Calculated properties

Compound & Space group & Case & Theory & Remark & Result \\
\hline
rhombohedral HfMoC$_{2}$ & R3m & Ni interstitial ($\mathrm{Ni_{i}}$) & r²SCAN & - & Ni binding energy (one added atom) -2.60 eV; volume change on inserting one Ni atom 10.9 Å3; change in total magnetic moment of the cell on adding one Ni atom 0.00 Bohr magnetons \\
BaCu10P4 & C2/m & interstitial Ni & r²SCAN & with one Cu atom pushed out of its site, with the framework broken & Ni binding energy (one added atom) -0.28 eV \\